SiGe (Cmc21); DFT (PBE); density 3.787 g/cm³; nearest-neighbor distance averaged over all atoms 2.425 Å; mean interatomic distance between germanium and its 4 nearest neighbouring atoms 2.430 Å; mean interatomic distance between silicon and its 4 nearest neighbouring atoms 2.430 Å
Pb5SeTe4 (C2/m), (100) surface, 6.6 Å film; vdW-DF-cx; ionization potential 4.5 eV
chalcopyrite CuInSe₂; DFT (r2SCAN); calculated electronic gap between occupied and empty levels 0.032 eV
gallium aluminum antimonide (Ga₂AlSb₃) (No. 156); DFT (LDA); unit-cell edge length a 4.302 Å; c lattice constant 10.53 Å; density 5.231 g/cm³; nearest-neighbor distance averaged over all atoms 2.628 Å; minimum nearest-neighbour distance 2.621 Å
L12 AlFe₃(111), 6.2 Å thin film; DFT (PBEsol); net spin moment 1.6 μB per atom
SiSn (Imm2), (100) surface, 6.3 Å film, hydrogen-capped; DFT (PBEsol); E_vac − E_CBM 3.3 eV
HfGeO₄(100) (No. 119), 3.9 Å thin film; DFT (PBE); E_vac − E_CBM 4.7 eV
zirconium platinum silicide (ZrPtSi) (No. 62), (001) facet, 7.5 Å thin film; PW91 (remark: doubtful: it includes the strain energy of another functional's geometry); surface energy γ 2.2 J/m²